low-density non-crystalline InGaZnO4 (mass density 5.24 g/cm³), O atom (bonded to 2 In and 2 Ga; to 2 In and 1 Ga without the defect; 3.18 Å from the defect) at interstitial H (charge -1; as a hydroxyl; nearest metals Ga at 2.4 Å, Zn at 2.8 Å, In at 2.9 Å, Ga at 3.0 Å and Ga at 3.2 Å) by HSE06 on r²SCAN geometries (remark: such values missed their lab check; a learned potential made the glass; it may ionize in a larger cell; metals trap two of the electrons, and in HSE06 such forms are almost never as stable as charge +1; includes a lasting rearrangement of the glass) → ¹⁷O QCC (C_Q) 3.20 MHz
amorphous In-Ga-Zn oxide (In:Ga:Zn = 1:3:2), O atom (bonded to 2 Ga and 1 Zn; 3.30 Å from the defect) at interstitial H (charge -1; as a hydroxyl; nearest metals Ga at 2.4 Å, Ga at 2.4 Å, In at 2.6 Å, In at 2.6 Å and Ga at 3.0 Å) by DFT-r2SCAN (remark: such values missed their lab check; a learned potential made the glass; it may ionize in a larger cell; metals trap two of the electrons, and in HSE06 such forms are almost never as stable as charge +1) → ¹⁷O QCC (C_Q) 4.05 MHz, electric-field-gradient (EFG) asymmetry η 0.84